DFT results

crystal & symmetry & functional & remark & result \\
\hline
Sr$_{6}$Ag$_{5}$Zn & Cmmm & DFT (r2SCAN) & metallic, and in good metals electrons carry most of the heat & B/G ratio 2.04; longitudinal speed of sound 3.11 km/s; shear wave velocity 1.69 km/s; Debye velocity 1.89 km/s; Debye temp. 182 K; glass limit of κ$_{lat}$ 0.38 W m-1 K-1 \\
KNaCdSnS$_{4}$ & I$\bar{4}$ & r2SCAN+rVV10 & - & DOS effective mass m$_{d}$* of the conduction band 0.31 m₀; N$_{c}$ at 300 K 4.3e+18 cm^-3; energy offset of the second conduction band from the first 1.66 eV; effective hole mass 1.3 m₀; m*$_{DOS}$,h 1.4 m₀; effective DOS N$_{v}$ (T = 300 K) 4.4e+19 cm^-3 \\
Ti$_{2}$Ta$_{4}$Nb & P$\bar{1}$ & DFT (r2SCAN) & - & magnitude of the Nb quadrupole coupling constant 22.2 MHz; highest ν$_{NQR}$(Nb) 3.59 MHz \\
Pd$_{5}$AuBi$_{4}$ & I4 & DFT (r2SCAN) & - & calculated band gap with SOC 0.00 eV \\